DFT results

Cd4 Hg1 Te6 Zn1 [Pm]
functional: Stillinger-Weber (force field)
GH: 19.20 GPa
E_VRH: 50.35 GPa
frequency of the highest optical mode at Γ in the computed cell: 253.3 cm⁻¹
ΔH_mix relative to Cd2HgTe3 (Pm) and Cd2ZnTe3 (Pm): 1.442 meV/atom
VRH Poisson's ratio: 0.311
vL (polycrystal): 3.354 km/s

PbSi2Ge3 [I-4m2]
functional: PET-OMAD-S (machine-learned potential)
GH: 26.28 GPa
E_VRH: 69.15 GPa
elastic stiffness c11: 104.1 GPa
elastic stiffness c12: 34.91 GPa
elastic stiffness c13: 49.47 GPa
elastic stiffness c33: 87.13 GPa

As1 Li1 Se2 [C2/m]
functional: GGA-PBEsol
GH: 19.04 GPa
E_VRH: 47.14 GPa
VRH Poisson's ratio: 0.238
vL (polycrystal): 3.380 km/s
shear sound speed (polycrystalline): 1.982 km/s
Debye temperature from elastic wave velocities: 238.9 K

Zr3MoC4 [R-3m]
functional: PET-OMat-S (machine-learned potential)
GH: 163.7 GPa
E_VRH: 400.2 GPa
elastic stiffness c11: 448.7 GPa
elastic stiffness c12: 128.6 GPa
elastic stiffness c13: 142.6 GPa
elastic stiffness c33: 433.9 GPa

Al4 Ta1 Ti1 [Amm2]
functional: PET-MAD-S 1.6 (machine-learned potential)
GH: 81.15 GPa
E_VRH: 197.2 GPa
VRH Poisson's ratio: 0.215
vL (polycrystal): 6.140 km/s
shear sound speed (polycrystalline): 3.701 km/s
Debye temperature from elastic wave velocities: 486.3 K

Cd1 O4 Zn3 [Pm-3m]
functional: r²SCAN
GH: 66.33 GPa
E_VRH: 176.9 GPa
VRH Poisson's ratio: 0.334
vL (polycrystal): 6.068 km/s
shear sound speed (polycrystalline): 3.030 km/s
Debye temperature from elastic wave velocities: 459.2 K

La2Hf3CN4 [R-3m]
functional: PET-MAD-S 1.6 (machine-learned potential)
GH: 133.7 GPa
E_VRH: 324.0 GPa
elastic stiffness c11: 356.1 GPa
elastic stiffness c12: 80.27 GPa
elastic stiffness c13: 112.8 GPa
elastic stiffness c33: 364.3 GPa

TaNb2C3 [R32]
functional: PET-MAD-S 1.6 (machine-learned potential)
GH: 83.78 GPa
E_VRH: 224.2 GPa
frequency of the highest optical mode at Γ in the computed cell: 554.6 cm⁻¹
ΔH_mix relative to NbC (P-6m2) and TaC (P-6m2): -12.96 meV/atom

Ge2 O8 Si1 Sn1 [Imm2]
functional: rigid-ion Morse (force field)
GH: 74.99 GPa
E_VRH: 205.4 GPa
frequency of the highest optical mode at Γ in the computed cell: 997.6 cm⁻¹
ΔH_mix relative to SiGeO4 (I41md) and SnGeO4 (I41md): 24.26 meV/atom
VRH Poisson's ratio: 0.370
vL (polycrystal): 7.807 km/s

ferroelectric lithium tantalate
functional: GGA-PBEsol
GH: 88.72 GPa
E_VRH: 216.3 GPa
elastic stiffness c11: 230.5 GPa
elastic stiffness c12: 51.00 GPa
elastic stiffness c13: 82.46 GPa
elastic stiffness c33: 271.4 GPa
expt.: shear modulus 92.02 GPa (trigonal, 298 K, Hill average of single-crystal elastic constants), Young's modulus 200 GPa (approximate value), C11 230 GPa, C12 47 GPa (single crystal, 298 K), C13 80 GPa (single crystal, 298 K, constant field), C33 275 GPa (single crystal, 298 K, constant field)

In3 N4 Sc1 [Pm-3m]
functional: DFT-LDA
GH: 110.8 GPa
E_VRH: 278.1 GPa
ΔH_mix relative to ScN (Fm-3m) and InN (Fm-3m): 66.25 meV/atom
VRH Poisson's ratio: 0.256
vL (polycrystal): 6.658 km/s
shear sound speed (polycrystalline): 3.815 km/s

Ge2 Mg1 O5 [P-1]
functional: MACE-MPA-0 (machine-learned potential)
GH: 78.90 GPa
E_VRH: 198.8 GPa
frequency of the highest optical mode at Γ in the computed cell: 776.9 cm⁻¹
VRH Poisson's ratio: 0.260
vL (polycrystal): 7.039 km/s
shear sound speed (polycrystalline): 4.008 km/s

Ge1 Ni2 Si1 [P2_1/m]
functional: SevenNet-l3i5 (machine-learned potential)
GH: 45.66 GPa
E_VRH: 125.2 GPa

Bi4 Se1 Te5 [R3m]
functional: PET-MAD-S 1.6+D3(BJ) (machine-learned potential)
GH: 16.26 GPa
E_VRH: 41.36 GPa
VRH Poisson's ratio: 0.272

Al7 Mg1 [R-3m]
functional: MEAM (force field)
GH: 27.93 GPa
E_VRH: 74.08 GPa
elastic stiffness c11: 105.3 GPa
elastic stiffness c12: 50.69 GPa
elastic stiffness c13: 53.29 GPa
elastic stiffness c33: 114.7 GPa

Mo1 Nb2 P6 Ta2 W1 [Amm2]
functional: SevenNet-0 (machine-learned potential)
GH: 69.77 GPa
E_VRH: 187.2 GPa
frequency of the highest optical mode at Γ in the computed cell: 375.8 cm⁻¹
ΔH_mix relative to TaNbMoP3 (Amm2) and TaNbWP3 (Amm2): -2.040 meV/atom
VRH Poisson's ratio: 0.341
vL (polycrystal): 5.648 km/s

Ba1 Ca2 O1 Pb1 [P4/mmm]
functional: revPBE+D3(BJ)
GH: 33.42 GPa
E_VRH: 80.53 GPa
frequency of the highest optical mode at Γ in the computed cell: 295.2 cm⁻¹

Sn2TeSe [P4/mmm]
functional: PET-MAD-S 1.6 (machine-learned potential)
GH: 22.55 GPa
E_VRH: 57.54 GPa
ΔH_mix relative to SnTe (Fm-3m) and SnSe (Fm-3m): 32.62 meV/atom
VRH Poisson's ratio: 0.276
vL (polycrystal): 3.450 km/s
shear sound speed (polycrystalline): 1.919 km/s

Ta3WMo2 [Amm2]
functional: PET-OMAD-S (machine-learned potential)
GH: 65.81 GPa
E_VRH: 179.6 GPa
VRH Poisson's ratio: 0.364
vL (polycrystal): 4.466 km/s
shear sound speed (polycrystalline): 2.064 km/s
Debye temperature from elastic wave velocities: 272.1 K

AlGaN2 [R-3m]
functional: PET-OMat-S (machine-learned potential)
GH: 155.3 GPa
E_VRH: 375.0 GPa
VRH Poisson's ratio: 0.207
vL (polycrystal): 8.586 km/s
shear sound speed (polycrystalline): 5.217 km/s
Debye temperature from elastic wave velocities: 822.8 K

Ge2 Mn6 Si3 Sn1 Y1 [P-6m2]
functional: MACE-MPA-0 (machine-learned potential)
GH: 78.18 GPa
E_VRH: 191.2 GPa
frequency of the highest optical mode at Γ in the computed cell: 344.7 cm⁻¹
ΔH_mix relative to YMn6Sn4Ge2 (P6/mmm) and YMn6Si4Ge2 (P6/mmm): 48.54 meV/atom
VRH Poisson's ratio: 0.223
vL (polycrystal): 5.717 km/s

Al3 Ga3 N5 P1 [P1]
functional: SevenNet-l3i5 (machine-learned potential)
GH: 71.46 GPa
E_VRH: 184.6 GPa
frequency of the highest optical mode at Γ in the computed cell: 652.0 cm⁻¹
ΔH_mix relative to Ga6PN5 (Cm) and Al6PN5 (Cm): 1.481 meV/atom
VRH Poisson's ratio: 0.291
calculated Vickers hardness (empirical relation): 10.79 GPa

Ag1 Cu1 Ni4 Te8 [F-43m]
functional: MACE-MPA-0 (machine-learned potential)
GH: 15.76 GPa
E_VRH: 43.49 GPa
frequency of the highest optical mode at Γ in the computed cell: 216.3 cm⁻¹
ΔH_mix relative to Ni2AgTe4 (Fd-3m) and Ni2CuTe4 (Fd-3m): 5.380 meV/atom
VRH Poisson's ratio: 0.380
vL (polycrystal): 3.373 km/s

Al1 As1 Ga1 In2 P3 [Pmm2]
functional: PET-OMat-S (machine-learned potential)
GH: 35.84 GPa
E_VRH: 90.68 GPa
ΔH_mix relative to In2GaAlAs4 (Pmm2) and In2GaAlP4 (Pmm2): 9.156 meV/atom
VRH Poisson's ratio: 0.265
calculated Vickers hardness (empirical relation): 5.412 GPa
vL (polycrystal): 5.141 km/s

S4 Sn1 Ti1 [Imma]
functional: GGA-PBEsol
GH: 24.22 GPa
E_VRH: 60.90 GPa
VRH Poisson's ratio: 0.257
vL (polycrystal): 4.431 km/s
shear sound speed (polycrystalline): 2.534 km/s
Debye temperature from elastic wave velocities: 300.8 K

Al3 As2 In3 P1 Sb3 [Cm]
functional: MACE-MPA-0+D3(BJ) (machine-learned potential)
GH: 22.75 GPa
E_VRH: 60.51 GPa
frequency of the highest optical mode at Γ in the computed cell: 385.6 cm⁻¹
ΔH_mix relative to In3Al3P4As2 (Cm) and In3Al3Sb4As2 (Cm): 11.46 meV/atom
VRH Poisson's ratio: 0.330
calculated Vickers hardness (empirical relation): 3.436 GPa

La1 Nb1 O8 Si2 [I-4m2]
functional: GGA-PBEsol
GH: 66.75 GPa
E_VRH: 178.5 GPa
elastic stiffness c11: 330.6 GPa
elastic stiffness c12: 51.08 GPa
elastic stiffness c13: 122.5 GPa

In2PAs [Pmn21]
functional: GGA-PBEsol
GH: 28.59 GPa
E_VRH: 73.69 GPa

Ta3Mo2WN6 [P3]
functional: PET-OMat-S (machine-learned potential)
GH: 131.1 GPa
E_VRH: 347.0 GPa
frequency of the highest optical mode at Γ in the computed cell: 666.4 cm⁻¹
ΔH_mix relative to TaMoN2 (P-6) and TaWN2 (P-6): -0.431 meV/atom

Al4 Ni3 [C2/m]
functional: EAM (force field)
GH: 42.03 GPa
E_VRH: 114.2 GPa

NaInS2 [R-3m]
functional: r2SCAN+D4
GH: 34.35 GPa
E_VRH: 85.24 GPa
elastic stiffness c11: 117.3 GPa
elastic stiffness c12: 39.66 GPa
elastic stiffness c13: 27.30 GPa
elastic stiffness c33: 81.44 GPa

Br3 Ca1 Mg1 P1 Sn1 [Pmmm]
functional: MACE-MPA-0 (machine-learned potential)
GH: 17.09 GPa
E_VRH: 43.96 GPa
frequency of the highest optical mode at Γ in the computed cell: 199.4 cm⁻¹
VRH Poisson's ratio: 0.286
vL (polycrystal): 3.879 km/s
shear sound speed (polycrystalline): 2.124 km/s